Simulation summary

| crystal | symmetry | case | method | remark | result |
|---|---|---|---|---|---|
| a single Co adatom on Ni(100) | - | - | transition-state theory on r2SCAN+rVV10 with RPBE's prefactor | this method missed its lab check on barriers; the prefactor is assumed, and may be tenfold off | exchange frequency per pathway with a surface atom at 25 °C 1.6e-08 s⁻¹; exchange frequency per pathway with a surface atom at 100 °C 0.00020 s⁻¹; exchange frequency per pathway with a surface atom at 250 °C 9.9 s⁻¹; exchange frequency per pathway with a surface atom at 400 °C 4000 s⁻¹ |
| wurtzite CdSe (P63mc) with an Al-for-Cd substitution level of 2.78%, 4.9×10²⁰ per cm³ | - | without spin-orbit coupling, r2SCAN+rVV10 cell size and shape kept as before doping, periodically spaced neutral dopants | LAK on r2SCAN geometries | the same calculation in HSE06 missed its lab check | Drude effective mass in the c direction of the dopant-free host with the same number of electrons in rigid bands 0.317 mₑ; rigid-band optical mass m*_opt perpendicular to c of the undoped crystal at matched electron density 0.349 mₑ |
| wurtzite GaN | P6_3mc | Li–In complex (LiGa–InGa), charge 0, spin 1, about C1 symmetry, nucleus: Ga with 4 N at 1.91 to 1.96 Å, 1.96 Å from the atom with the most spin | HSE06 | the isotropic part lacks core polarization | gallium-69 hyperfine parameter along the principal axis of weakest coupling -45.1 MHz; ⁶⁹Ga principal hyperfine coupling constant (second largest in magnitude) -48.0 MHz; gallium-69 hyperfine parameter along the principal axis of strongest coupling -49.1 MHz |
| interstitial O near the interface of SiO2 on the polar faces of Al0.25Ga0.75N | - | 0.5 Å into the amorphous SiO2 from interface 2, the N face, (000-1), of Al0.25Ga0.75N against SiO2, bonded to 1 Ga + 1 Si at charge +2, bonded to 1 Ga + 1 Si at charge -2 | HSE06 | one site in one model; its depth differs with its charge; this method missed its lab check | isotropic O-17 hyperfine coupling constant of the atom with the largest spin density, charge state -1 -35.6 MHz |
| Hf(CH3)2* → Hf(CH3)* + CH3* on the Si-terminated HfSi(210) surface (b < c < a) | - | - | harmonic transition-state theory on r2SCAN+rVV10//rev-vdW-DF2 | the same calculation in rev-vdW-DF2 missed its lab check on barriers | log10 of the forward rate coefficient in s⁻¹ at 200 °C -4.4; log10 of the forward rate coefficient in s⁻¹ at 300 °C -1.4; log10 of the forward rate coefficient in s⁻¹ at 400 °C 0.6; common logarithm of the rate constant of the back reaction in s⁻¹ per site, at 300 °C and unit coverages 9.5 |
| (101)-oriented alpha-cristobalite SiO2 with 4.9 Q3 Si-OH surface sites per nm² | - | band of the O-H stretch of OH bonded to Si (one mode per cell) at the reacting site after the step O-HfCl3* + MeNH2 → O-HfCl2(NHMe)* + HCl (earlier: HfCl4 binds at O-H and loses Cl as HCl), cell area 1.6 nm² | PBEsol | such values missed their lab check in r2SCAN+rVV10; another conformer than in r2SCAN+rVV10; the product may have lower forms | harmonic frequency 3633 1/cm |
| As2Se3 | C2/m | interstitial Pd (Pd(i)), growth conditions chosen to minimise the dopant's formation energy, Pd chemical potential -0.9 eV referenced to the element | r2SCAN+rVV10 with HSE06 band edges | a lower state may be missing; the defect may not keep this charge in a larger cell; not checked against measurements | E_f(q = +3, E_F = E_VBM) 0.79 eV |
| transition state for diffusion of O into the N-terminated ε-TaN(10-11) surface | - | 8 O adatoms per cell (9.5 per nm²), the least tightly bound one between its lowest-energy adsorbed and absorbed (up to 2.15 Å deep) states, the rest staying on the surface | rev-vdW-DF2 | the layer reconstructs the surface, and other reconstructions may be lower; the highest saddle may be that of a move along the surface; the saddle leads to a state with a displaced host atom | Δr_max of the host atoms (due to all O in the cell) 1.61 Å; O-induced host strain energy (supercell total for all O atoms) 14.70 eV |
| amorphous In-Ga-Zn oxide (In:Ga:Zn = 2:3:1) | - | O atom (bonded to 1 In, 1 Ga and 1 Zn; 3.68 Å from the defect) at an O vacancy (charge +2; the missing O was bonded to 4 In; nearest metals In at 2.0 Å, In at 2.3 Å, In at 2.3 Å, In at 2.4 Å and Ga at 3.8 Å) | HSE06 on r2SCAN geometries | such values missed their lab check; a learned potential made the glass; includes a lasting rearrangement of the glass | C_Q (e²qQ/h) of ¹⁷O 4.65 MHz |
| C-type O3Sc2 | - | Rh substitutional on Sc (RhSc), substitutional site 8a, coordination number 6 with O ligands, mean bond length at the site 2.12 Å | DD-RSH-CAM | less sure for a partly filled d or f shell; the host's gap may be too wide | transition level ε(2+/1+) measured from the VBM 1.24 eV; transition level ε(2+/1+) measured down from the CBM 6.04 eV; transition level ε(1+/0) measured from the VBM 2.25 eV; donor ionization energy (1+/0) 5.02 eV; acceptor ionization energy (0/1−) 4.71 eV; transition level ε(0/1−) measured down from the CBM 2.57 eV |
| clean Ag(111) single-crystal surface | - | ordered monolayer of the carboxylic acid C12H25NO2 (R-COOH → RCOO* + ½ H2, R = 11-aminoundecyl), 4.63 molecules/nm², 1 per cell | rev-vdW-DF2 | not checked against measurements | energy of reaction per attached molecule starting from the unfunctionalised substrate and the gas (negative if downhill) -1.16 eV; area-normalized reaction energy with respect to the uncoated substrate and the vapor (negative values favorable) -5.4 eV/nm²; work function of the bare surface 4.77 eV |
| isolated Sr atom on substrate-free 1H-WS2 single layer with two side-by-side through-thickness S divacancies | - | TS for passing through the sheet | r2SCAN+rVV10 | - | energy cost of deforming the sheet 3.65 eV |
| HfB2 (hafnium boride) | P6/mmm | diffusion of interstitial H | r²SCAN | not checked against measurements | E_m (3D diffusion, without ZPE) 1.33 eV; E_m (3D diffusion, with ZPE) 1.31 eV |
| initially bare 4H-SiC(11-20), after adsorbing 1.9 Br per nm² | - | reaction 1/2 Br2(g) → Br(surface), 1.07 nm² cell | HSE06//r2SCAN+rVV10 | r2SCAN+rVV10 missed its lab check on metals | ΔE_r averaged over coverage from 0 to this value -1.69 eV |
| monoclinic HfO2 | - | In–C complex (InHf–CO), charge-state-specific ground-state geometry | HSE06 | the pair may not be bound; not checked against measurements | relaxation volume at charge -3, Fermi level at the top of the valence band 14.5 Å^3; relaxation volume in charge state -3 with the Fermi level at the conduction band minimum 14.4 Å^3; slope of defect formation energy vs. (001) biaxial tensile strain, charge state -3, Fermi level at VBM -278 meV/%; first derivative of the defect formation energy with respect to tensile strain, [100] uniaxial stress, q = -3, Fermi level pinned at the top of the valence band -208 meV/% |
| Ti | P6_3/mmc | free-standing [2-1-10] nanowire (d = 1.16 nm), 18 atoms in one repeat length | r²SCAN | - | N_broken/N_bulk for bonds no longer than 3.45 Å in the ideal cut 22 %; share of atoms with fewer nearest neighbours than in the bulk (ideal cut) 67 % |
| ferroelectric Pca2_1 HfO2(001) film sandwiched between W(110) electrodes under short-circuit conditions | - | 8 cation planes thick, bcc W strained to fit the film, abrupt single-domain model, polarization counted from cubic fluorite, with 1/2 H added for each outermost cation at its top interface, polarized toward the top interface | RPBE on r2SCAN+rVV10 geometries | not checked against measurements | shift in the top-electrode electron injection barrier, referenced to the stoichiometric interface -0.15 eV |
| amorphous ternary oxide containing gallium and zinc in a mole ratio of 1 to 5 | - | O atom (bonded to 4 Zn; 2.71 Å from the defect) at an O vacancy holding one H (charge -1; as H on metal; the missing O was bonded to 1 Ga and 2 Zn; nearest metals Ga at 1.5 Å, Zn at 1.5 Å, Zn at 1.9 Å, Zn at 3.1 Å and Zn at 3.2 Å) | HSE06 on r2SCAN geometries | such values missed their lab check; a learned potential made the glass; it may ionize in a larger cell; metals trap two of the electrons, and in HSE06 such forms are almost never as stable as charge +1 | C_Q (e²qQ/h) of ¹⁷O -1.57 MHz |
| Mo3Si (molybdenum silicide) | Pm-3n | vacancy-assisted Os migration, occupying the Mo lattice site, associated with a missing Mo atom | optB86b-vdW on r2SCAN geometries | not checked against measurements; an upper bound; activation energies built on it missed their lab check | barrier to long-range 3D migration 2.86 eV; peak energy of the highest impurity–vacancy exchange step, measured from the most strongly bound impurity–vacancy pair 2.42 eV |
| zinc- and silicon-codoped wurtzite GaN, with 16.7% and 16.7% of cation sites occupied, respectively | - | (0001) film, -2% biaxial strain, Ga32Zn8Si8N48 SQS cell, homogeneous polarization switching via the h-BN-like structure | HSE06 on r2SCAN+rVV10 geometries | - | computed energy gap (at the transition state) 2.66 eV |
| XeF2* on bixbyite In2O3(111) fluorinated with 3.4 bridging F per nm² | - | coverage 0.56 per nm², reacted: split into XeF (on O) and F (on In), 1 Xe-F bond opened | HSE06-D3//r2SCAN+rVV10 | not checked against measurements; other products may be lower | reactive adsorption energy from the gas (negative if exothermic) -1.05 eV |
| amorphous In-Zn oxide (In:Zn = 2:1) | - | In atom (bonded to 6 O at 2.08 to 2.41 Å), defect-free, quenched sample 4 | HSE06 on r2SCAN geometries | such values missed their lab check, which had only other elements; a learned potential made the glass | ¹¹⁵In quadrupolar coupling constant C_Q 250 MHz |
| AlSb (F-43m) with Si replacing 1.56% of the Sb atoms (2.7×10²⁰ cm⁻³) | - | without spin-orbit coupling, r2SCAN+rVV10 cell size and shape kept as before doping, periodically spaced neutral dopants | LAK on r2SCAN geometries | the same calculation in HSE06 missed its lab check | optical effective mass of holes m*_opt 0.411 mₑ; intraband plasma frequency 0.948 eV |
| luzonite-type Ga0.75Al0.25As | - | interstitial Ti (Ti(i)), ordered alloy | r2SCAN with HSE06 band edges | a lower state may be missing | zero-phonon line (ZPL) for electron capture at q = +2 1.18 eV; structural relaxation energy after a defect of charge +2 captures an electron 0.10 eV; PL FWHM (300 K, electron capture, initial charge +2) 0.17 eV |
| (110)-oriented niobium with a clean surface | - | etch step CH3F(g) → CH3 (on 3 Nb) + F (on 3 Nb) (CH3F breaking its C-F bond), 1.23 nm² surface cell | rev-vdW-DF2//r2SCAN+rVV10 | not checked against measurements | activation energy from the adsorbed state 0.40 eV; energy of the TS referenced to the separated reactants 0.09 eV; barrier height for the reverse reaction 3.43 eV; overall activation energy, taken as the largest climb from any state to a later one 0.40 eV |
| ordered Hf0.5Zr0.5O2 | Pc | O–Si complex (O(i)–Si(Hf)), polar orthorhombic phase, Hf and Zr in alternate (001) planes, charge -1, spin 1/2, about C1 symmetry, nucleus: Si with 6 O at 1.74 to 2.01 Å, part of the defect, 1.75 Å from the atom with the most spin | HSE06 | this charge is never the stable one; the isotropic part lacks core polarization | smallest-magnitude principal value of the ²⁹Si hyperfine tensor 17.0 MHz; ²⁹Si A-tensor principal component of second-largest magnitude 19.7 MHz; ²⁹Si principal hyperfine coupling constant of largest magnitude 20.0 MHz |
| Mo5Si3 thermal ALD with alternating MoO2Br2 and SiH3Cl pulses, MoO2Br2 first, on Si-terminated Mo5Si3(110) | - | doses: 10 Pa for 2 s then 100 Pa for 10 s, with 5 s purges | a mean-field microkinetic model on optB88-vdW//rev-vdW-DF2 (worse than guessing on published processes) | this model missed its lab check; some by-products' volatility is assumed; saturation is unsure, as dense layers rebuild the surface; no growth of Mo5Si3, with solid SiO2 favoured; that may be false, as this functional puts deposition too far uphill | net Mo growth per cycle at 400 °C 0.00 atoms/nm²; net Si growth per cycle at 400 °C 0.00 atoms/nm² |
| DB_In (back bonds to 2 P + 1 O) near the Al2O3/InP interface on the In-terminated (001) face of InP | - | 0.5 Å into the InP from interface 1, the upper cation-terminated (001) face of InP against Al2O3, total charge +1, reaction: In-H → bare In + H in a nearby bond | HISS | one path at one site in one model; the bonds that change differ from those named; not checked against measurements | backward barrier 0.76 eV |
| a free-standing (-111) film of 6 cation layers cut from monoclinic (P21/c) Hf0.5Zr0.5O2 | - | Hf and Zr in alternate planes, bare, doped with 2 Ga for Hf and 1 O vacancy per 44 Å² cell, dopants in the outermost cation layer | r2SCAN on r2SCAN+rVV10 geometries | not checked against measurements | E_sol per Ga (β-Ga2O3 → monoclinic HfO2) 0.481 eV per Ga; doping-induced change in the vacuum level difference (dopant-side surface minus opposite surface) 0.17 eV |
| the reaction SiH3N(CH3)2* → N(CH3)2* + SiH3* on Ni-terminated δ-Ni2Si(100) (axes b < a < c) precovered with 2.9 CH2CHCH2 per nm² | - | 1.05 nm² cell | RPBE//rev-vdW-DF2 | the layer rearranges into a higher form than its reference, and a lower one may exist; it may split as it lands; the barrier may be too high, as the path starts above the reactants' lowest state | activation barrier relative to the adsorbed reactant 1.74 eV |
| amorphous Ga-Zn oxide (Ga:Zn = 1:2) | - | O atom (bonded to 4 Zn; 2.47 Å from the defect) at an O vacancy (charge +2; the missing O was bonded to 1 Ga and 2 Zn; nearest metals Zn at 2.0 Å, Ga at 2.0 Å, Zn at 2.2 Å, Ga at 3.2 Å and Zn at 3.2 Å) | r²SCAN | such values missed their lab check; a learned potential made the glass; includes a lasting rearrangement of the glass | C_Q (e²qQ/h) of ¹⁷O 4.43 MHz; asymmetry parameter of the nuclear quadrupole interaction 0.17 |
| reaction HMe-amd* → Me-amd* + H* on Al-terminated NiAl(100) | - | HMe-amd: N,N'-dimethylacetamidine, Me-amd: N,N'-dimethylacetamidinate | harmonic transition-state theory on optB88-vdW//rev-vdW-DF2 | the same calculation in rev-vdW-DF2 missed its lab check on barriers | log10 of the forward rate coefficient in s⁻¹ at 200 °C 4.6; log10 of the forward rate coefficient in s⁻¹ at 300 °C 6.2; log10 of the forward rate coefficient in s⁻¹ at 400 °C 7.3; common logarithm of the rate constant of the back reaction in s⁻¹ per site, at 300 °C and unit coverages 0.5; log₁₀ of the surface reaction probability per collision from the gas phase at 300 °C 0.0 |